{"compound": "TaP", "space_group": "I41md", "system": "unsupported 1.14-nm-thick nanosheet with (001) faces, made, non-symmetric slab, 8 layers of atoms, tantalum-terminated upper face decorated with ordered fluorine adatoms at an areal density of 9 nm⁻²", "method": "DFT (r2SCAN)", "relaxed d_1,2 (top layer = 1) [Å]": 0.967, "relaxed d_2,3 (top layer = 1) [Å]": 1.879, "relaxed d_3,4 (top layer = 1) [Å]": 0.971}